Computed values

r2SCAN predicts that La3Ge3Si2 (Cmcm) has a mean La Bader volume of 23.8 Å^3, a mean Ge Bader volume of 25.5 Å^3 and a mean Si Bader volume of 22.9 Å^3.
r2SCAN+rVV10 predicts that AuY4Te3 (#65) has a mean Y Bader volume of 16.8 Å^3, a mean Au Bader volume of 38.7 Å^3 and a mean Te Bader volume of 40.6 Å^3.
r2SCAN predicts that Sr3Os2O10 (C2/m) has a mean Sr Bader volume of 16.6 Å^3, a mean Os Bader volume of 9.3 Å^3 and a mean O Bader volume of 13.9 Å^3.
r2SCAN predicts that Zr$_{5}$O$_{2}$N$_{5}$ (C2/m) has a mean Zr Bader volume of 10.7 Å^3, a mean O Bader volume of 12.1 Å^3 and a mean N Bader volume of 13.2 Å^3.